| Formula | Space group | System | Functional | Remark | Near-Fermi-level density of states (DOS, window half-width ≈ 0.2 eV) [states/eV per atom] |
|---|---|---|---|---|---|
| CaCuAl | I4/mmm | (100)-oriented surface, 6.5 Å film | MS0 | doubtful | 0.329 |